Task: estimate the LAK on r²SCAN geometries result for the P63mc phase of ZnO incorporating 1.2×10²¹ Mg atoms per cm³ in place of 2.78% of its Zn atoms (neutral dopants arranged periodically, fixed undoped r2SCAN cell, without spin-orbit interaction) (remark: the same calculation in HSE06 missed its lab check).
Answer: calculated change in the gap between the host-like VBM and CBM on doping 0.063 eV

Q: What does r²SCAN on r²SCAN+rVV10 geometries give for 2H-WS2 (P63/mmc) with Nb on 2% of the W sites (3.7×10²⁰ cm⁻³) (bulk layered crystal, periodic array of neutral dopants, at the undoped r2SCAN+rVV10 lattice, no spin-orbit coupling) (remark: the same calculation in HSE06 missed its lab check)?
A: The calculated change in the gap between the host-like VBM and CBM on doping is -0.025 eV.

Task: estimate the r2SCAN result for InGaZnO4 (space group R3m) doped with 3.1×10²¹ cm⁻³ Sr on 25% of the Zn sites (ordered uncharged dopants in a crystal with separate gallium and zinc layers, r2SCAN-optimized lattice of the undoped material, spin-orbit effects ignored) (remark: the same calculation in HSE06 missed its lab check).
Answer: calculated change in the gap between the host-like VBM and CBM on doping 0.434 eV

Task: estimate the TASK on r²SCAN geometries result for heavily doped β-Ga2O3 (C2/m) in which Ta occupies 1.67% of the Ga positions (N_Ta = 6.3×10²⁰ cm⁻³) (periodically repeated neutral dopants, site with 6 O neighbors, r2SCAN lattice constants of the pristine host, no SOC) (remark: the same calculation in HSE06 missed its lab check).
Answer: calculated change in the gap between the host-like VBM and CBM on doping 0.035 eV

Task: estimate the LAK on r²SCAN geometries result for Ge (Fd-3m) with P on 1.85% of the Ge sites (8.1×10²⁰ cm⁻³) (periodic array of neutral dopants, at the undoped r2SCAN lattice, no spin-orbit coupling, conduction band edge taken at L) (remark: the same calculation in HSE06 missed its lab check).
Answer: calculated change in the gap between the host-like VBM and CBM on doping -0.079 eV

Q: What does LAK on r²SCAN geometries give for InP (F-43m) at a substitutional Si doping level of 7.3×10²⁰ cm⁻³ (P-site dopant fraction x = 3.7%) (neutral dopants in a periodic supercell, lattice constants fixed at the undoped r2SCAN+rVV10 values, without SOC) (remark: the same calculation in HSE06 missed its lab check)?
A: The calculated change in the gap between the host-like VBM and CBM on doping is -0.128 eV.

Task: estimate the LAK on r²SCAN geometries result for GaAs (space group F-43m) doped with Be to 1.4×10²¹ cm⁻³ (6.25% substitution of Ga) (neutral dopants arranged periodically, fixed undoped r2SCAN cell, without spin-orbit interaction) (remark: the same calculation in HSE06 missed its lab check).
Answer: calculated change in the gap between the host-like VBM and CBM on doping 0.046 eV

Task: estimate the r2SCAN result for 3C-SiC (F-43m) with N on 6.25% of the C sites (3.0×10²¹ cm⁻³) (periodic array of neutral dopants, at the undoped r2SCAN lattice, no spin-orbit coupling) (remark: the same calculation in HSE06 missed its lab check).
Answer: calculated change in the gap between the host-like VBM and CBM on doping 0.034 eV

Q: What does HSE06 on r²SCAN geometries give for heavily N-doped 4H-SiC (P6_3mc) with 2.08% substitution on the Si sublattice (1.0×10²¹ cm⁻³) (periodically repeated neutral dopants, h site coordinated by 4 C, r2SCAN lattice constants of the pristine host, site symmetry 3m, no SOC) (remark: not checked against measurements; another form is close in energy, and other methods may prefer it; other states lie between the host-like edges)?
A: The calculated change in the gap between the host-like VBM and CBM on doping is 0.075 eV and the calculated occupied–unoccupied gap of the doped cell on the sampled k-grid is 1.879 eV.

Q: What does r2SCAN give for InGaZnO4 (space group R3m) doped with 1.4×10²¹ cm⁻³ Nb on 11.1% of the In sites (crystal with separate Ga and Zn layers, neutral dopants in a periodic supercell, undoped r2SCAN lattice parameters, Cs site symmetry, without SOC) (remark: the same calculation in HSE06 missed its lab check; another form is close in energy, and other methods may prefer it)?
A: The calculated change in the gap between the host-like VBM and CBM on doping is 0.025 eV.

Q: What does LAK on r²SCAN geometries give for the P63mc phase of ZnO incorporating 2.6×10²¹ Nb atoms per cm³ in place of 6.25% of its Zn atoms (neutral dopants arranged periodically, fixed undoped r2SCAN cell, without spin-orbit interaction) (remark: the same calculation in HSE06 missed its lab check)?
A: The calculated change in the gap between the host-like VBM and CBM on doping is 0.007 eV.

Q: What does r²SCAN on r²SCAN+rVV10 geometries give for 2H-WS2 (P63/mmc) with V on 12.5% of the W sites (2.3×10²¹ cm⁻³) (bulk layered crystal, periodic array of neutral dopants, at the undoped r2SCAN+rVV10 lattice, no spin-orbit coupling) (remark: the same calculation in HSE06 missed its lab check)?
A: The calculated change in the gap between the host-like VBM and CBM on doping is -0.133 eV.

Task: estimate the TASK on r²SCAN geometries result for SiGe (F-43m) at a substitutional N doping level of 3.7×10²⁰ cm⁻³ (Si-site dopant fraction x = 1.56%) (non-SOC calculation, ordered alloy host at its undoped r2SCAN lattice constants, periodic neutral impurity array) (remark: not checked against measurements).
Answer: calculated change in the gap between the host-like VBM and CBM on doping 0.041 eV

Q: What does HSE06 on r²SCAN geometries give for InGaZnO4 (R3m) with Nb on 11.1% of the Ga sites (1.4×10²¹ cm⁻³) (crystal with Ga and Zn in separate layers, periodic array of neutral dopants, at the undoped r2SCAN lattice, site symmetry m, no spin-orbit coupling) (remark: this method missed its lab check; another form is close in energy, and other methods may prefer it)?
A: The calculated change in the gap between the host-like VBM and CBM on doping is -0.026 eV.

Task: estimate the TASK on r²SCAN geometries result for 0.781 at.% Al-substituted Si (Fd-3m, impurity density 3.9×10²⁰ cm⁻³) (neutral dopants arranged periodically, fixed undoped r2SCAN cell, without spin-orbit interaction) (remark: the same calculation in HSE06 missed its lab check).
Answer: calculated change in the gap between the host-like VBM and CBM on doping -0.056 eV

Task: estimate the r2SCAN result for the P63mc phase of ZnO incorporating 1.2×10²¹ Al atoms per cm³ in place of 2.78% of its Zn atoms (neutral dopants arranged periodically, fixed undoped r2SCAN cell, without spin-orbit interaction) (remark: the same calculation in HSE06 missed its lab check).
Answer: calculated change in the gap between the host-like VBM and CBM on doping -0.013 eV

Task: estimate the LAK on r²SCAN geometries result for 0.781 at.% As-substituted Si (Fd-3m, impurity density 3.9×10²⁰ cm⁻³) (neutral dopants arranged periodically, fixed undoped r2SCAN cell, without spin-orbit interaction) (remark: the same calculation in HSE06 missed its lab check).
Answer: calculated change in the gap between the host-like VBM and CBM on doping -0.017 eV

Q: What does LAK on r²SCAN geometries give for InAs (F-43m) with Tl on 6.25% of the In sites (1.1×10²¹ cm⁻³) (periodic array of neutral dopants, at the undoped r2SCAN+rVV10 lattice, no spin-orbit coupling) (remark: the same calculation in HSE06 missed its lab check)?
A: The calculated change in the gap between the host-like VBM and CBM on doping is -0.125 eV.

Q: What does HSE06 on r²SCAN geometries give for heavily phosphorus-doped 3C-SiC (F-43m, doping concentration 1.5×10²¹ cm⁻³, 3.12% C-site substitution) (neutral dopants arranged periodically, fixed undoped r2SCAN cell, without spin-orbit interaction) (remark: this method missed its lab check)?
A: The calculated change in the gap between the host-like VBM and CBM on doping is -0.139 eV.

Task: estimate the LAK on r²SCAN geometries result for heavily P-doped 4H-SiC (P6_3mc) with 2.78% substitution on the C sublattice (1.3×10²¹ cm⁻³) (periodically repeated neutral dopants, h site coordinated by 4 Si, r2SCAN lattice constants of the pristine host, site symmetry 3m, no SOC) (remark: the same calculation in HSE06 missed its lab check; another form is close in energy, and other methods may prefer it).
Answer: calculated change in the gap between the host-like VBM and CBM on doping -0.177 eV

Q: What does TASK on r²SCAN+rVV10 geometries give for 2H-WSe2 (P63/mmc) with V on 3.12% of the W sites (5.0×10²⁰ cm⁻³) (bulk layered crystal, periodic array of neutral dopants, at the undoped r2SCAN+rVV10 lattice, no spin-orbit coupling) (remark: the same calculation in HSE06 missed its lab check)?
A: The calculated change in the gap between the host-like VBM and CBM on doping is -0.054 eV.

Q: What does TASK on r²SCAN geometries give for Ge (Fd-3m) with Sn on 1.56% of the Ge sites (6.8×10²⁰ cm⁻³) (periodic array of neutral dopants, at the undoped r2SCAN lattice, no spin-orbit coupling, conduction band edge taken at L) (remark: the same calculation in HSE06 missed its lab check; other states lie between the host-like edges; the band edge that is followed isn't the host's outermost in this method)?
A: The calculated change in the gap between the host-like VBM and CBM on doping is -0.005 eV.

Task: estimate the r2SCAN result for SiGe (F-43m) at a substitutional Sn doping level of 3.7×10²⁰ cm⁻³ (Ge-site dopant fraction x = 1.56%) (non-SOC calculation, ordered alloy host at its undoped r2SCAN lattice constants, periodic neutral impurity array) (remark: the same calculation in HSE06 missed its lab check).
Answer: calculated change in the gap between the host-like VBM and CBM on doping -0.012 eV

Task: estimate the LAK on r²SCAN geometries result for the monoclinic β polymorph of Ga2O3 (C2/m) with Ga-site Lu doping (site fraction 8.33%, dopant density 3.2×10²¹/cm³) (periodically repeated neutral dopants, site with 6 O neighbors, r2SCAN lattice constants of the pristine host, no SOC) (remark: the same calculation in HSE06 missed its lab check).
Answer: calculated change in the gap between the host-like VBM and CBM on doping 0.305 eV

Task: estimate the r²SCAN on r²SCAN+rVV10 geometries result for Ta-doped 2H-MoS2 (P63/mmc, 12.5% of Mo sites substituted, 2.3×10²¹ cm⁻³) (ordered uncharged dopants in a bulk layered crystal, r2SCAN+rVV10-optimized lattice of the undoped material, spin-orbit effects ignored) (remark: the same calculation in HSE06 missed its lab check).
Answer: calculated change in the gap between the host-like VBM and CBM on doping -0.130 eV

Q: What does r²SCAN on r²SCAN+rVV10 geometries give for 2H-MoSe2 (P63/mmc) with P on 1.56% of the Se sites (5.0×10²⁰ cm⁻³) (bulk layered crystal, periodic array of neutral dopants, at the undoped r2SCAN+rVV10 lattice, no spin-orbit coupling) (remark: the same calculation in HSE06 missed its lab check)?
A: The calculated change in the gap between the host-like VBM and CBM on doping is -0.060 eV.

Task: estimate the LAK on r²SCAN geometries result for SiGe (F-43m) at a substitutional P doping level of 8.7×10²⁰ cm⁻³ (Ge-site dopant fraction x = 3.7%) (non-SOC calculation, ordered alloy host at its undoped r2SCAN lattice constants, periodic neutral impurity array) (remark: the same calculation in HSE06 missed its lab check).
Answer: calculated change in the gap between the host-like VBM and CBM on doping -0.018 eV

Q: What does LAK on r²SCAN geometries give for heavily fluorine-doped SnO2 (P42/mnm) with 1.56% oxygen-site substitution (8.6×10²⁰ cm⁻³) (neutral dopants arranged periodically, fixed undoped r2SCAN cell, without spin-orbit interaction) (remark: the same calculation in HSE06 missed its lab check)?
A: The calculated change in the gap between the host-like VBM and CBM on doping is -0.056 eV.

Task: estimate the HSE06 on r²SCAN geometries result for the P63mc phase of ZnO incorporating 1.2×10²¹ Ge atoms per cm³ in place of 2.78% of its Zn atoms (neutral dopants arranged periodically, fixed undoped r2SCAN cell, without spin-orbit interaction) (remark: this method missed its lab check).
Answer: calculated change in the gap between the host-like VBM and CBM on doping -0.363 eV

Q: What does HSE06 on r²SCAN geometries give for Si3Ge (P-4m2) with Sn on 6.25% of the Ge sites (7.5×10²⁰ cm⁻³) (ordered alloy, periodic array of neutral dopants, at the undoped r2SCAN lattice, no spin-orbit coupling) (remark: this method missed its lab check)?
A: The calculated change in the gap between the host-like VBM and CBM on doping is -0.032 eV.

Task: estimate the LAK on r²SCAN geometries result for the P63mc phase of GaN incorporating 1.2×10²¹ S atoms per cm³ in place of 2.78% of its N atoms (neutral dopants arranged periodically, fixed undoped r2SCAN cell, without spin-orbit interaction) (remark: the same calculation in HSE06 missed its lab check).
Answer: calculated change in the gap between the host-like VBM and CBM on doping 0.026 eV

Q: What does LAK on r²SCAN geometries give for In2O3 (Ia-3) with Hf on 6.25% of the In sites (1.9×10²¹ cm⁻³) (periodic array of neutral dopants, site beside 6 O, at the undoped r2SCAN lattice, site symmetry 2, no spin-orbit coupling) (remark: the same calculation in HSE06 missed its lab check; another form is close in energy, and other methods may prefer it)?
A: The calculated change in the gap between the host-like VBM and CBM on doping is 0.184 eV.